DFT results

Calculations on GaLu3O6 in R3 with DFT (PBE) yield a mass per unit volume of 8.844 g/cm3, an average nearest-neighbor distance of 2.103 Å, a length of lattice vector a of 5.540 Å, a c-axis lattice parameter of 14.64 Å and an average Lu-site bond length (6 nearest neighbors) of 2.257 Å.
With DFT (PBE), we obtain for In3Ag5O4 in C2/m a mass per unit volume of 6.439 g/cm3, an average nearest-neighbor distance of 2.139 Å, a length of lattice vector a of 11.71 Å, a lattice parameter b of 7.577 Å, a c-axis lattice parameter of 6.420 Å and an interaxial angle β in the conventional cell of 120.9 °.